formula	symmetry	case	functional	result
MgAgAs-type NiLuSb	-	at 2 GPa	PET-OMAD-S (machine-learned potential)	modulus of rigidity (Hill average) 56.04 GPa; aggregate Young's modulus Y (VRH) 142.3 GPa; elastic stiffness constant C11 206.1 GPa; elastic stiffness constant C12 51.08 GPa; elastic stiffness constant C44 45.00 GPa; ν_VRH 0.269
tetragonal In₂AuAsTe₂	I4̄m2	-	LDA+SOC	modulus of rigidity (Hill average) 17.98 GPa; aggregate Young's modulus Y (VRH) 48.73 GPa; elastic stiffness constant C11 81.69 GPa; elastic stiffness constant C12 38.40 GPa; elastic stiffness constant C13 48.41 GPa; elastic stiffness constant C33 71.17 GPa
rhombohedral PdSrF₆	R3̄m	-	PET-MAD-S 1.6+D3(BJ) (machine-learned potential)	modulus of rigidity (Hill average) 26.51 GPa; aggregate Young's modulus Y (VRH) 70.39 GPa; elastic stiffness constant C11 88.23 GPa; elastic stiffness constant C12 57.70 GPa; elastic stiffness constant C13 43.27 GPa; elastic stiffness constant C33 158.1 GPa
tetragonal Pd₂TiSb	P4/mmm	-	PET-OMAD-S (machine-learned potential)	modulus of rigidity (Hill average) 40.75 GPa; aggregate Young's modulus Y (VRH) 112.3 GPa; elastic stiffness constant C11 186.8 GPa; elastic stiffness constant C12 140.1 GPa; elastic stiffness constant C13 132.3 GPa; elastic stiffness constant C33 196.8 GPa